Computed values

Crystal  Space group  Case  Theory  Remark  Result
tetragonal TiAl$_2$PbO$_6$  I-42m, No. 121  -  DFT (PBEsol)  -  formation enthalpy -2.48 eV atom⁻¹
orthorhombic WIrO$_5$  Amm2, No. 38  -  DFT (PBEsol)  -  unit-cell edge length a 3.764 Å; unit cell dimension b 3.918 Å; cell parameter along the c axis 12.34 Å; mass density 8.322 g/cm3; average nearest-neighbor distance 1.891 Å
cubic yttrium hexaboride  Pm-3m, No. 221  -  DFT (PBEsol)  -  formation enthalpy -0.40 eV atom⁻¹
Fe$_2$PCl  -  freestanding sheet, -0.5% uniaxial strain along the shortest lattice vector  DFT (PBEsol)  doubtful: the cells may differ in a second way, such as a distortion that only some of them made, so their differences needn't come from the stated change  WF 5.41 eV
orthorhombic ZnCa$_2$O$_3$  Immm, No. 71  +1.2% equibiaxial strain in (001)  DFT (PBE)  -  unit-cell edge length a 3.333 Å; unit cell dimension b 4.817 Å; cell parameter along the c axis 9.737 Å; mass density 4.111 g/cm3; average nearest-neighbor distance 2.278 Å; d$_{min}$(O–first shell) 2.244 Å
tetragonal ordered Ba$_{0.5}$Sr$_{0.5}$TiO$_3$  P4/mmm, No. 123  -1% equibiaxial strain in (110)  r2SCAN meta-GGA  -  effective mass of electrons 0.62 m₀
monoclinic InNa$_5$Se$_2$S$_2$  P2$_1$, No. 4  -  PET-MAD-S 1.6 (machine-learned potential)  -  V/N 24.7 Å^3/atom
C49 TiSi2  Cmcm  +1.5% uniaxial strain along [010]  DFT (PBEsol)  -  longest Si–neighbour distance in the first coordination sphere 3.138 Å; mean transverse normal strain -0.235 %